β-Si3N4(0001) functionalized with NH2 at 6.0/nm² and NH at 6.0/nm², band of the symmetric N-H stretch of weakly hydrogen-bonded NH2 bonded to Si (one mode per cell) at the reacting site after the step N-H* + SiMe2(NMe2)2 → N-SiMe2(NMe2)* + HNMe2, 1.5 nm² surface cell by DFT (PBEsol) (remark: not checked against measurements; the product may have lower forms; rough, from few k-points) → integrated IR absorption intensity per cell, summed over both in-plane polarisations 38 km/mol
amorphous In-Zn oxide (In:Zn = 1:5), O atom (neighbours Zn at 1.92 Å (which has 4 O), Zn at 1.98 Å (4 O), In at 2.06 Å (5 O); 2.48 Å from the defect) at interstitial H (charge 0; as H on metal; nearest metals Zn at 1.7 Å, Zn at 1.7 Å, Zn at 2.4 Å, Zn at 2.5 Å and Zn at 2.9 Å) by DFT (r2SCAN) (remark: a learned potential made the glass; the structure isn't a minimum in HSE06; this form is never the stable one in HSE06) → local s spin magnetization inside the PAW sphere 0.004 electrons, np↑ − np↓ within the atomic PAW sphere 0.108 electrons
gaseous Ir(allyl)2, name: bis(allyl)iridium by ωB97M-V//ωB97X-D3(BJ) → energy change on structural relaxation of the anion after vertical electron attachment -0.18 eV
4H-silicon carbide, carbon interstitial next to a carbon interstitial, 4H polytype, charge +2, on the C site with 4 Si at 1.88 to 1.90 Å and the C site with 4 Si at 1.89 Å by DFT (r2SCAN) (remark: such values missed their lab check) → C 1s ΔBE (initial state, defective minus perfect crystal, 2-atom average at 0.6 Å from the defect center) 2.76 eV, initial-state C 1s core-level binding-energy shift relative to the perfect crystal (single atom 1.9 Å from the defect center, lower value of the 2 inequivalent sites at that distance) 1.57 eV, initial-state ΔEB(C 1s) w.r.t. perfect crystal (one atom at r = 1.9 Å from defect center, higher-valued of 2 site types at this r) 1.66 eV, C 1s ΔBE (initial state, defective minus perfect crystal, 2-atom average at 2.7 Å from the defect center) 0.94 eV, C 1s ΔBE (initial state, defective minus perfect crystal, 2-atom average at 2.9 Å from the defect center) 1.04 eV, ΔEB(C 1s) w.r.t. perfect bulk (initial-state approx., 1 atom, 3.4 Å from defect center) 0.88 eV
amorphous In-Ga-Zn oxide (In:Ga:Zn = 2:1:1), Zn atom (bonded to 5 O; 3.49 Å from the defect) at interstitial H (charge -1; as H on metal; nearest metals Zn at 1.7 Å, In at 1.9 Å, In at 2.6 Å, Zn at 2.7 Å and In at 3.0 Å) by DFT (r2SCAN) (remark: not checked against measurements; a learned potential made the glass; usually not the lowest form at this charge; without the cell's charged background, about 0.2 eV higher per unit of positive charge; with the core hole its sign may differ) → initial-state Zn 1s binding energy relative to the average for zinc in the defect-free film 0.07 eV, Zn 1s binding energy shift in the initial-state approximation, relative to the same atom without the defect -0.08 eV
the gas-phase silylation Ir(acac)(cod) + Si2H6 → Ir(SiH3)(cod) + SiH3OC(CH3)(CHC(CH3)(O)), acac: acetylacetonate, cod: 1,5-cyclooctadiene by ωB97X-D3(BJ) → 298 K reaction entropy at 1 bar 43.4 J/(mol K), reaction zero-point energy change ΔE_ZPE 0.0 kJ/mol
the aqueous cleavage of the Si-Cl bond of Si(SiH3)3-Cl (a cluster model of silicon after a halogen's etch) by NH3, 3 further explicit waters, etchant at 1 mol/L, associative path by LC-ωPBE-D3(BJ)/SMD//B3LYP-D4 (remark: this method missed its lab check) → Gibbs energy change ΔG for forming the prereaction complex from the separated reactants at 25 °C 25.4 kJ/mol, ΔG of TS1 for Si-N bond formation at 25 °C with respect to the separate reactants 40.2 kJ/mol, relative Gibbs energy of the intermediate adduct (25 °C, separated reactants taken as zero) 4.6 kJ/mol
the aqueous cleavage of the Si-C bond of Si(OH)3-C(SiH3)3 (a cluster model of SiC or SiCO) by acid hydrolysis with H3O⁺, 3 further explicit waters, etchant at 1 mol/L, associative path by r2SCAN-D4/SMD//B3LYP-D4 (remark: this method missed its lab check; probably too high, as the hydronium must stay beside the bond) → Gibbs energy change ΔG for forming the prereaction complex from the separated reactants at 25 °C 24.4 kJ/mol, ΔG of TS1 for Si-O bond formation at 25 °C with respect to the separate reactants 95.3 kJ/mol, Gibbs free energy change from the separate reactants to transition state 2 (Si–C bond rupture with 3 H transfers) at 25 °C 161.5 kJ/mol, ΔG of the product complex vs. separated reactants (25 °C) -38.0 kJ/mol